Simulation summary

[DFT-r2SCAN] low-density non-crystalline InGaZnO4 (mass density 5.24 g/cm³), O atom (bonded to 1 In, 1 Ga and 1 Zn; 3.04 Å from the defect) at an O vacancy (charge +2; the missing O was bonded to 1 In, 1 Ga and 1 Zn; nearest metals In at 2.2 Å, Zn at 2.2 Å, Ga at 2.8 Å, Zn at 3.1 Å and In at 3.5 Å) (remark: such values missed their lab check; a learned potential made the glass; includes a lasting rearrangement of the glass): ¹⁷O C_Q = 5.15 MHz, ηQ = 0.58
[LAK on r²SCAN geometries] indium zinc oxide (amorphous, 1 In per 1 Zn), O atom (bonded to 4 In; 3.19 Å from the defect) at interstitial H (charge -1; as a hydroxyl; nearest metals In at 2.6 Å, Zn at 2.6 Å, In at 2.6 Å, Zn at 2.7 Å and In at 2.9 Å) (remark: such values missed their lab check; a learned potential made the glass; it may ionize in a larger cell; metals trap two of the electrons, and in HSE06 such forms are almost never as stable as charge +1): ¹⁷O C_Q = -2.43 MHz
[DFT-r2SCAN] gallium zinc oxide (amorphous, 2 Ga per 1 Zn), O atom (bonded to 2 Ga and 2 Zn; to 2 Ga and 1 Zn without the defect; 2.89 Å from the defect) at an O vacancy (charge +2; the missing O was bonded to 2 Ga and 2 Zn; nearest metals Ga at 1.8 Å, Zn at 2.3 Å, Zn at 2.6 Å, Ga at 2.6 Å and Zn at 3.0 Å) (remark: such values missed their lab check; a learned potential made the glass; includes a lasting rearrangement of the glass): ¹⁷O C_Q = 3.56 MHz, ηQ = 0.78
[DFT-r2SCAN] a-In–Ga–Zn–O with cation ratio In:Ga:Zn = 1:2:1, O atom (bonded to 1 Ga and 2 Zn at 1.83 to 1.98 Å), quenched sample no. 3, free of defects (remark: such values missed their lab check; a learned potential made the glass): ¹⁷O C_Q = -3.12 MHz, ηQ = 0.59
[r²SCAN with semicore states] indium zinc oxide (amorphous, 1 In per 3 Zn), O atom (bonded to 2 In and 2 Zn at 1.95 to 2.08 Å), quenched sample no. 3, free of defects (remark: such values missed their lab check; a learned potential made the glass): ¹⁷O C_Q = 3.52 MHz
[DFT-r2SCAN] a-In–Ga–Zn–O with cation ratio In:Ga:Zn = 4:2:3, O atom (bonded to 1 In, 1 Ga and 1 Zn at 1.83 to 2.21 Å) (the higher in coupling of 2 such), quenched sample no. 3, free of defects (remark: such values missed their lab check; a learned potential made the glass): ¹⁷O C_Q = 5.78 MHz, ηQ = 0.32
[DFT-r2SCAN] a-In–Ga–Zn–O with cation ratio In:Ga:Zn = 5:1:3, O atom (bonded to 1 In, 1 Ga and 1 Zn at 1.81 to 2.12 Å), quenched sample no. 3, free of defects (remark: such values missed their lab check; a learned potential made the glass): ¹⁷O C_Q = 5.29 MHz, ηQ = 0.50
[LAK on r²SCAN geometries] Ga2O3 (amorphous), O atom (bonded to 3 Ga; 3.02 Å from the defect) at interstitial H (charge -1; as H on metal; nearest metals Ga at 1.6 Å, Ga at 2.0 Å, Ga at 2.7 Å, Ga at 2.8 Å and Ga at 3.2 Å) (remark: such values missed their lab check; a learned potential made the glass; usually not the lowest form at this charge): ¹⁷O C_Q = 3.92 MHz